Calculated properties

With the RPA on a reaction (on r²SCAN's orbitals), we obtain for CuMg2InSe4 (Cm) a RPA energy release (−ΔE) for the O2 uptake reaction of 7.04 eV per molecule.